{"formula": "Ga2In2As3P", "sg": "Fmm2", "case": "neutral As-on-P antisite defect, 32-atom supercell at -1% (010) epitaxial strain ({100} in tetragonal indexing), pure-element chemical potentials", "xc": "PBEsol", "energy of formation [eV]": 0.12}
{"formula": "Al3Ni", "sg": "Cmmm", "case": "neutral Ni vacancy, Ni-rich case, periodic cell with 48 atoms", "xc": "PBEsol", "energy of formation [eV]": 1.62}
{"formula": "AlInN2", "sg": "P3m1", "case": "neutral N vacancy (next to 1 Al and 3 In), 36 atoms per supercell, pure elements as reference", "xc": "PBEsol", "remark": "doubtful: it includes the strain energy of another functional's geometry", "energy of formation [eV]": 1.93}
{"formula": "TaMo2NbS8", "sg": "P-6m2", "case": "neutral S-on-Mo antisite defect, 36 atoms per supercell, pure elements as reference", "xc": "PBE+D3(BJ)", "energy of formation [eV]": 5.37}
{"formula": "W4Nb", "sg": "I4/mmm", "case": "neutral W vacancy (next to 4 Nb and 4 W), Nb-rich case, periodic cell with 25 atoms", "xc": "PET-OMAD-S (machine-learned potential)", "energy of formation [eV]": 3.31}
{"formula": "CuAu-I ordered InGaAs2", "sg": "P-4m2", "case": "neutral Ga vacancy, 32-atom cell, from the pure elements", "xc": "PBE+D3(BJ)", "remark": "doubtful: it includes the strain energy of another functional's geometry", "energy of formation [eV]": 3.14}
{"formula": "Si2CGe", "sg": "P-4m2", "case": "neutral C-on-Ge antisite defect, 32 atoms per supercell, pure elements as reference", "xc": "PBEsol", "energy of formation [eV]": -0.69}
{"formula": "Al4PAs3", "sg": "Pmm2", "case": "neutral As-on-Al antisite defect (next to 4 As), 32 atoms per supercell, pure elements as reference", "xc": "r²SCAN", "remark": "doubtful: it includes the strain energy of another functional's geometry", "energy of formation [eV]": 2.65}
{"formula": "zinc-blende GaSb", "sg": "F-43m", "case": "neutral Sb vacancy, 32-atom cell, Ga-rich", "xc": "PBE", "remark": "doubtful", "energy of formation [eV]": 2.26}
{"formula": "ZrSrN2", "sg": "R-3m", "case": "neutral Zr vacancy, 28 atoms per supercell, pure elements as reference", "xc": "PET-OMat-S (machine-learned potential)", "energy of formation [eV]": 10.40}
{"formula": "VTa3", "sg": "P2/m", "case": "neutral vanadium-on-Ta antisite defect (14-fold site), biaxially strained by -0.8% in the (001) plane ({211} in cubic notation), cell of 32 atoms, tantalum-rich conditions", "xc": "r²SCAN+SOC", "remark": "doubtful: it includes the strain energy of another functional's geometry", "energy of formation [eV]": -0.38}
{"formula": "Al10MoNb", "sg": "R-3", "case": "neutral Al-on-Mo antisite defect, 48 atoms per supercell, pure elements as reference", "xc": "PBEsol", "remark": "doubtful: it includes the strain energy of another functional's geometry", "energy of formation [eV]": 2.18}
{"formula": "Al2GaIn3As6", "sg": "P3m1", "case": "neutral Al vacancy (site 2 of 2), 36 atoms per supercell, pure elements as reference", "xc": "r²SCAN", "remark": "doubtful", "energy of formation [eV]": 3.71}
{"formula": "Sc2InAl3N6", "sg": "Amm2", "case": "neutral N vacancy (site 2 of 6), 24-atom cell, from the pure elements", "xc": "MACE-MPA-0 (machine-learned potential)", "energy of formation [eV]": 1.39}
{"formula": "Zr2CN", "sg": "P4/nmm", "case": "neutral N vacancy, 32-atom cell, from the pure elements", "xc": "PBEsol", "energy of formation [eV]": 3.62}
{"formula": "Sn4S7Se", "sg": "R3m", "case": "neutral F interstitial defect, 24 atoms per supercell, pure elements as reference", "xc": "r²SCAN+rVV10", "remark": "doubtful: it includes the strain energy of another functional's geometry", "energy of formation [eV]": -1.27}